Computed values

reaction Al(C2H5)2(hfac)* → Al(C2H5)(hfac)* + C2H5* on Al-terminated θ-CuAl2(001), hfac: hexafluoroacetylacetonate by rev-vdW-DF2 (remark: the barrier may be too low, as DFT didn't follow the whole path) → TS Al···C distance (bond cleavage) 2.52 Å, TS imaginary mode frequency with a frozen slab (absolute value) 79 cm-1, transition-state net Bader charge of the adsorbate -2.14 e, zero-point energy contribution to the forward activation barrier -0.03 eV
amorphous Al2O3 with 7.2 OH per nm², surface O atom (bonded to 3 Al; 3.8 Å below the adsorbate-free surface's top heavy atom) beside reacted InMe3 (split into C2H6In (on O) and CH3 (on Al)), coverage 0.90 per nm² by PBEsol ΔSCF on r2SCAN+rVV10 geometries (remark: its lab check passed, but had no case like this; one small patch, and a learned potential made the glass; the surface is metastable, as it has a lower form; other products may be lower) → binding energy Eb of the oxygen 1s level with respect to the vacuum level of the surface without adsorbates (calibrated to one measured line) 535.81 eV, O 1s binding energy shift relative to the substrate peak -0.23 eV
+2 charge state of a peroxide created by self-trapping of holes in a-Ga-Zn-O (Ga-to-Zn ratio of 1 to 1), in a few-Å radius around an O site at the VB edge (original nearest neighbors Ga 1.81 Å, Zn 1.88 Å, Zn 1.96 Å), EF at the CB edge, perfect film as reference by HSE06 (remark: a learned potential made the glass; not checked against measurements, and a related check on crystals missed; one site in one model; includes a lasting rearrangement of the glass) → defect formation energy, q = +2 4.61 eV
(0001) surface of GaN with three quarters of the topmost gallium atoms capped by OH and the remainder by H2O, etch step *Ga + *OH + HCl(g) → *Ga-Cl + H2O(g) (HCl turning OH into H2O), surface unit cell of 1.05 nm² by r2SCAN+rVV10 (remark: not checked against measurements; a better way to the gas may need less; other bonds change too; the polar slab has an unscreened field; the surface is metastable, as it has a lower form) → energy of the desorbed gaseous product relative to its adsorbed state 0.52 eV